r2SCAN run on Na2PtZrO5 [Pnma] finished: formation energy = -2.10 eV/atom
r²SCAN+U run on Co2MnSiO6 [P2/c] finished: formation energy = -1.96 eV/atom
r²SCAN+rVV10 run on Fe5AgSe2 [P4mm] finished: formation energy = -0.07 eV/atom
r2SCAN run on Na2TcPb [Pbcm] finished: formation energy = -0.09 eV/atom
r2SCAN run on Ba4BiFe5O13 [P63mc] finished: formation energy = -2.12 eV/atom
r2SCAN run on Sr4ON2 [P2/m] finished: formation energy = -1.33 eV/atom
r2SCAN run on Sr3Tm2Si5 [P21/m] finished: formation energy = -0.65 eV/atom
r²SCAN+rVV10 run on VSI [Pnma] finished: formation energy = -0.98 eV/atom
r2SCAN run on NbMoO2 [P21] finished: formation energy = -1.98 eV/atom
r2SCAN run on U2TiC2 [P2/c] finished: formation energy = -0.48 eV/atom
r²SCAN+U run on LuCuO3 [P21/c] finished: formation energy = -2.26 eV/atom
r2SCAN run on TiNbNi2 [Pmmn] finished: formation energy = -0.26 eV/atom
r2SCAN run on CdFe2Te4 [Pc] finished: formation energy = -0.15 eV/atom
r2SCAN run on Pd6SiB [Pmc21] finished: formation energy = -0.40 eV/atom
r²SCAN+rVV10 run on SiS3 [C2] finished: formation energy = -0.54 eV/atom
r2SCAN run on Fe6Ge2B [P-62m] finished: formation energy = -0.10 eV/atom